{"formula": "In2Se", "sg": "Pnnm", "case": "at 8 GPa", "xc": "HLE17", "density of states within about 0.4 eV of the Fermi level [states/eV per atom]": 0.254}
{"formula": "Pb2Zn2SeTe3", "sg": "P-4m2", "xc": "HSE06", "theoretical smallest direct gap [eV]": 1.405, "median energy of the optical transitions [eV]": 3.994}